Simulation summary

Compound & System & Functional & Remark & Segregation energy from a substitutional site in bulk RhAl (negative if bound) [eV] \\
\hline
Cu substituting for Rh at the Σ3 (111)[1-10] symmetric tilt grain boundary in RhAl with the CsCl structure & Rh-site substitution at the loosest site, GB area per solute 0.61 nm² & DFT-r2SCAN & not checked against measurements & -0.29 \\